Calculated properties

tetragonal GaNi3 (space group I4/mmm), -0.75% uniaxial strain along [110] | PBEsol (remark: doubtful: the average over energy may be far from the value at the Fermi level itself, and can even change the other way) | mean density of states in a window of roughly ±0.2 eV centred on E_F 1.308 states/eV per atom
cubic AlAgPtRh (space group F-43m) | r2SCAN-L | mean density of states in a window of roughly ±0.2 eV centred on E_F 0.612 states/eV per atom | mean Fermi velocity ⟨v_F⟩ 4.339 10⁵ m/s
monoclinic Ni3Ag7 (space group C2/m) | PBEsol | mean density of states in a window of roughly ±0.2 eV centred on E_F 0.726 states/eV per atom | near-E_F spin polarization -38.70 % | largest single-site spin moment (m_max) 0.414 μB
tetragonal PdIrRu4Ge2 (space group P-4m2), on the lattice of Fe4IrPdGe2 | rev-vdW-DF2 | mean density of states in a window of roughly ±0.2 eV centred on E_F 0.653 states/eV per atom
rhombohedral CoIr2Zr4 (space group R-3m), +2% biaxial strain in the (0001) plane, other dimensions held | PBEsol | mean density of states in a window of roughly ±0.2 eV centred on E_F 0.713 states/eV per atom | near-E_F spin polarization 22.07 % | largest single-site spin moment (m_max) 0.996 μB | strain energy 15.41 meV per atom | direction-averaged in-plane stress σ_ip (positive for tension) 6.446 GPa
orthorhombic Pd3V4Ti2 (space group Fmm2), +3% shear strain between [010] and [001] | HSE06 | mean density of states in a window of roughly ±0.2 eV centred on E_F 0.701 states/eV per atom | strain energy 3.490 meV per atom | shear stress τ 2.513 GPa
monoclinic Al2WTi2 (space group C2/m) | PBEsol | mean density of states in a window of roughly ±0.2 eV centred on E_F 0.697 states/eV per atom
rhombohedral Co2Sc4Li (space group R-3m), on the lattice of LiSc4Ir2 | PBEsol | mean density of states in a window of roughly ±0.2 eV centred on E_F 0.972 states/eV per atom | modulus of rigidity (Hill average) 13.19 GPa | Young's modulus E in the Hill approximation 36.92 GPa | elastic tensor component C11 77.29 GPa | elastic tensor component C12 47.54 GPa | elastic tensor component C13 57.91 GPa
trigonal YCa2Se3 (space group P-3m1) | HSE06 | mean density of states in a window of roughly ±0.2 eV centred on E_F 0.217 states/eV per atom | modulus of rigidity (Hill average) 39.80 GPa | Young's modulus E in the Hill approximation 97.95 GPa | elastic tensor component C11 111.1 GPa | elastic tensor component C12 30.19 GPa | elastic tensor component C13 40.35 GPa
orthorhombic AlRu3Ni4 (space group Pmmm) | MGGAC | mean density of states in a window of roughly ±0.2 eV centred on E_F 1.103 states/eV per atom
ZrPt2 (space group Immm) | r2SCAN | mean density of states in a window of roughly ±0.2 eV centred on E_F 0.502 states/eV per atom | mean Fermi velocity ⟨v_F⟩ 4.125 10⁵ m/s
hexagonal SnIn2N (space group P63/mmc) | r2SCAN | mean density of states in a window of roughly ±0.2 eV centred on E_F 0.458 states/eV per atom
RuSe2 (space group P42/mnm) | PBEsol (remark: doubtful: the average over energy may be far from the value at the Fermi level itself, and can even change the other way) | mean density of states in a window of roughly ±0.2 eV centred on E_F 0.481 states/eV per atom
D022 Pt3V (space group I4/mmm) | r2SCAN+rVV10 | mean density of states in a window of roughly ±0.2 eV centred on E_F 0.751 states/eV per atom | mean Fermi velocity ⟨v_F⟩ 4.030 10⁵ m/s | near-E_F spin polarization 41.42 % | largest single-site spin moment (m_max) 1.284 μB [experimental value: Pt3V (phase not stated): ordered moment = 1 μB (for V, 1.7 K, atomically ordered)]
hexagonal RhCu3 (space group P63/mmc) | optB88-vdW | mean density of states in a window of roughly ±0.2 eV centred on E_F 0.804 states/eV per atom
trigonal AuPd2Te6 (space group P-31m) | HISS+SOC | mean density of states in a window of roughly ±0.2 eV centred on E_F 0.438 states/eV per atom
FePbGe (space group Ima2), on the lattice of FeSnPb | PBEsol | mean density of states in a window of roughly ±0.2 eV centred on E_F 0.815 states/eV per atom | near-E_F spin polarization -32.68 % | largest single-site spin moment (m_max) 2.334 μB
orthorhombic Mg3Au4 (space group Immm), on the lattice of Au4Ag3 | HSE06 | mean density of states in a window of roughly ±0.2 eV centred on E_F 0.232 states/eV per atom
tetragonal AuLa3N3 (space group P4/mmm) | vdW-DF2 | mean density of states in a window of roughly ±0.2 eV centred on E_F 0.313 states/eV per atom | modulus of rigidity (Hill average) 54.98 GPa | Young's modulus E in the Hill approximation 140.3 GPa | elastic tensor component C11 172.1 GPa | elastic tensor component C12 60.17 GPa | elastic tensor component C13 65.04 GPa
orthorhombic CoRuIrMgC (space group Pmmm) | LDA | mean density of states in a window of roughly ±0.2 eV centred on E_F 0.717 states/eV per atom | modulus of rigidity (Hill average) 144.3 GPa | Young's modulus E in the Hill approximation 363.9 GPa | polycrystalline Poisson's ratio ν (Hill average) 0.261 | isotropic aggregate V_P 6.436 km/s | isotropic aggregate V_S 3.659 km/s
orthorhombic AlPt2Ca2 (space group Immm), -1.5% uniaxial strain along [001] | LDA | mean density of states in a window of roughly ±0.2 eV centred on E_F 0.413 states/eV per atom
orthorhombic NiPtCoFe (space group Pmmm), -0.5% biaxial strain in the (001) plane | r2SCAN | mean density of states in a window of roughly ±0.2 eV centred on E_F 0.492 states/eV per atom | near-E_F spin polarization -41.33 % | largest single-site spin moment (m_max) 3.122 μB
Fe2C (space group I4/mcm) | BEEF-vdW | mean density of states in a window of roughly ±0.2 eV centred on E_F 0.757 states/eV per atom | near-E_F spin polarization -46.70 % | largest single-site spin moment (m_max) 1.953 μB | MCA energy (positive for easy-axis anisotropy) -0.023 meV per atom | MCA energy density (+ easy axis, − easy plane) -0.414 MJ/m³ | element-resolved orbital moment for the most magnetic element 0.037 μB
TaMoCo5Ni (space group P4/mmm) | r2SCAN+rVV10 | mean density of states in a window of roughly ±0.2 eV centred on E_F 0.364 states/eV per atom | near-E_F spin polarization -44.71 % | largest single-site spin moment (m_max) 0.600 μB